- normal spinel zinc ferrite: a test of r²SCAN's magnetic order (no splitting calculated) (remark: not an altermagnet) HSE06 mean altermagnetic band splitting 0.000 eV
- CoPO4 (cobalt(III) phosphate) [Cc]: a test of r²SCAN+U+rVV10's magnetic order (no splitting calculated) (remark: not an altermagnet) HSE06 mean altermagnetic band splitting 0.000 eV
- Ba2V2O7 [P-1]: a test of r²SCAN+U's magnetic order (no splitting calculated) (remark: not an altermagnet) HSE06 mean altermagnetic band splitting 0.000 eV
- V4SiTe4S4 [F-43m]: a test of r²SCAN's magnetic order (no splitting calculated) (remark: not an altermagnet, but too close in energy to one to be ranked) HSE06 mean altermagnetic band splitting 0.000 eV